Simulation summary

crystal & case & functional & remark & Bader charge on the reacting Si atom in the transition state [e] \\
\hline
hydroxylated α-cristobalite SiO2(101) (single silanols, 4.9 OH/nm²) & reaction O-SiH2(NEt2)* + H2O → O-SiH(NEt2)(OH)* + H2 (co-reactant's ligand exchange; following O-H* + SiH2(NEt2)2 → O-SiH2(NEt2)* + HNEt2; the grafted Si is bonded to one O of the surface), 1.63 nm² supercell & r²SCAN+rVV10 & charges from the smooth valence density & 3.02 \\